Computed values

* N vacancy with added OH near the interface of Si3N4 on the polar faces of GaN, Si3N4/GaN interface #1 (Ga-polar, (0001)), 1.2 Å on the amorphous Si3N4 side: HISS (remark: one site in one model; a metastable level in HSE06; the passivant doesn't stay bonded at the defect; the same calculation in HSE06 missed its lab check) energy of the +2/+1 transition level relative to the valence-band edge of GaN 3.17 eV, energy of the +1/0 transition level relative to the valence-band edge of GaN 2.41 eV
* near-interface V_Ga at SiO2/GaN(1-100), depth 3.4 Å in GaN from interface 2, 4 N nearest neighbours: r2SCAN (remark: one site in one model; a metastable level in HSE06; the defect moves or rebonds away from this site; the same calculation in HSE06 missed its lab check) energy of the +3/0 transition level relative to the valence-band edge of GaN 0.23 eV